* W3NbSe4Te4 (Pm), neutral tellurium vacancy (site 2 of 4), 24-atom supercell: r2SCAN+rVV10 average outward displacement of the defect's nearest neighbors -0.110 angstrom, maximum host-atom displacement Δr_max 0.161 angstrom
* Y6C2NTe3 (C2/m), (010) surface plane, 11.3 Å thick film: SOGGA (remark: doubtful: it includes the strain energy of another functional's geometry) surface energy per unit area 1.33 J/m^2
* niobium silicide (Nb3Si2) (P4/mbm), niobium-site titanium (6-fold site), sublattice concentration 1/18: r²SCAN lattice constant a 6.727 angstrom, c lattice constant 3.500 angstrom, avg. dopant–NN distance (6 neighbors) 2.628 angstrom, atomic volume change ΔΩ/Ω0 -0.278 %
* NiTa2O6 (nickel tantalate) (P4_2/mnm), tantalum-site gold, sublattice concentration 1/8: r2SCAN+rVV10 computed max. energy gap near EF 1.106 eV, computed HOMO-LUMO energy gap ΔEHL 1.106 eV
* CdMgSSe (P4/mmm), (110) surface plane, 8.2 Å thick film: HSE06 computed Eg^dir 1.705 eV
* Ga2SnI6 (R3), In substituting for Sn, 1 in 4: r2SCAN+D3(BJ) lattice constant a 7.370 angstrom, c lattice constant 23.18 angstrom, avg. dopant–NN distance (6 neighbors) 3.190 angstrom, atomic volume change ΔΩ/Ω0 -0.462 %
* barium scandium copper selenide (BaScCuSe3) (Cmcm): r2SCAN+rVV10 formation energy from the elements -1.76 eV per atom
* BiSbS2I2 (Pmn21), sheet, 1 layer: LDA (remark: doubtful: the k-points may have missed a band edge, or a crossing of bands) computed electronic band gap 1.58 eV
* Mo4Te5Se2S, atomically thin sheet: GGA-PBEsol (remark: doubtful) VBM depth below vacuum 4.99 eV
* Y-Ni-Zn compound Y2NiZn (P4/mmm), (110) surface plane, 9.7 Å thick film: HSE06 density of electronic states g(E) within roughly 0.2 eV on either side of the Fermi level 0.617 states/eV per atom
* zirconium molybdenum oxide (ZrMoO4) (I4_1/amd): HSE06 cell volume per atom 10.3 A^3/atom
* PtSn4S9Se (Cm), tin-site lead (site 4 of 4), Pb doping level: 12.5%: HSE06+D3 lattice constant a 22.27 angstrom, b 3.658 angstrom, c lattice constant 8.750 angstrom, avg. dopant–NN distance (6 neighbors) 2.635 angstrom, atomic volume change ΔΩ/Ω0 0.595 %